DFT results

cubic Cu (space group Fm-3m, cubic), cleavage along a (111) plane doped with Ag at Cu sites, Γ_Ag = 2.01 nm⁻² (1 per 9 primitive 2D cells), cell charge q = 0, cleaved between atomic planes spaced by 2.06 Å
functional: PBEsol on rescaled r²SCAN geometries
remark: the same calculation in r2SCAN missed its lab check
segregation energy per Ag atom from the bulk to the relaxed fracture surface (negative for an embrittler): -0.53 eV
relative change in relaxed work of separation with respect to the pure crystal: -5.2 %

orthorhombic IrSi (space group Pnma, orthorhombic), vacancy-mediated migration of Ta, at an Ir lattice site with a paired Ir vacancy, cell axes ordered b < a < c, rich limits bounded by the pure elements or by spontaneously forming vacancies, no competing compounds included
functional: PBEsol on r²SCAN geometries
remark: the same calculation in r2SCAN missed its lab check; an upper bound; diffusion in real samples may be far faster
activation energy of diffusion with equilibrium vacancies, Ir-rich: 4.93 eV
activation energy of diffusion with equilibrium vacancies, Si-rich: 3.47 eV